Computed values

formula & case & theory & remark & average bond length for the stretching mode [Å] \\
\hline
β-Si$_{3}$N$_{4}$(0001) with 6.0 NH$_{2}$/nm² and 6.0 NH/nm² & band of the antisymmetric N-H stretch of NH2 bonded to Hf and N (one mode per cell) at the reacting site after the step N-HfCl3* + N2H4 → N-HfCl2(NHNH2)* + HCl (earlier: HfCl4 binds at N-H and loses Cl as HCl), A$_{cell}$ = 1.5 nm² & DFT (PBEsol) & the product may have lower forms & 1.027 \\